Computed values

Task: estimate the r2SCAN meta-GGA result for orthorhombic La2AgIn (No. 25).
Answer: average partial charge on lanthanum by Bader partitioning 1.18 e, average partial charge on silver by Bader partitioning -1.18 e and average partial charge on indium by Bader partitioning -1.19 e

Task: estimate the r2SCAN meta-GGA result for HfTiAuIn (P4mm).
Answer: average partial charge on hafnium by Bader partitioning 1.09 e, average partial charge on titanium by Bader partitioning 1.19 e, average partial charge on gold by Bader partitioning -1.43 e and average partial charge on indium by Bader partitioning -0.85 e